GaInScN3 (Cm), neutral Sc-on-Ga antisite defect (site 1 of 2), 36-atom cell
functional: r2SCAN
calculated largest spacing between adjacent energy levels near the Fermi level: 1.882 eV
calculated energy gap between occupied and unoccupied states: 1.882 eV

CaGeO3 perovskite (Pnma)
functional: vdW-DF-C09
calculated largest spacing between adjacent energy levels near the Fermi level: 2.199 eV
calculated energy gap between occupied and unoccupied states: 2.199 eV

VMgO3 (Cmcm)
functional: HSE12
remark: doubtful
calculated largest spacing between adjacent energy levels near the Fermi level: 4.910 eV

PtKRbTe2 (Imm2), Na incorporated on the Rb sublattice, 1 in 8
functional: HSE06
calculated largest spacing between adjacent energy levels near the Fermi level: 1.483 eV
calculated energy gap between occupied and unoccupied states: 1.483 eV